[PBE] (11-20) GeSiCSn surface [No. 160], slab thickness = 5.6 Å: electronic DOS in a window of about ±0.2 eV centered on the Fermi energy = 0.426 states/eV per atom
[PBEsol] CuPt-ordered Ga2AsSb [R3m], (11-20) surface, 10.4 Å film: average nearest-neighbor distance = 2.491 angstrom, distance between the top and bottom atomic planes of the slab = 9.149 angstrom, smallest interatomic separation = 2.423 angstrom